{"compound": "HfRh3B", "space_group": "Pm-3m, No. 221", "system": "neutral V(B), 35-atom cell", "method": "SCAN+rVV10", "remark": "doubtful", "net magnetic moment of the simulation cell (spin only) [μ_B]": 0.484, "maximum atom-resolved spin moment [μ_B]": 0.035}
{"compound": "Mg2Ge2PSbAs2", "space_group": "C2, No. 5", "method": "PBEsol", "harmonic mean of the directional hole effective masses [m0]": 0.142, "G_VRH [GPa]": 23.31, "Hill-averaged Young's modulus [GPa]": 61.33, "maximum zone-centre phonon frequency ω_max of the modelled cell [cm⁻¹]": 355.5, "E_mix (ref. Mg2Ge2PAs3 and Mg2Ge2PSb3, both C2) [meV/atom]": 4.742, "ν_VRH": 0.316}
{"compound": "La3CdAlS7", "space_group": "P63, No. 173", "method": "DD-r²SCANH", "theoretical largest gap near EF [eV]": 3.687, "theoretical energy gap between occupied and unoccupied states [eV]": 3.687}
{"compound": "CsMgInAs2(010) surface", "space_group": "C2/m, No. 12", "system": "6.6 Å film", "method": "PBEsol", "surface energy σ [J/m2]": 0.51}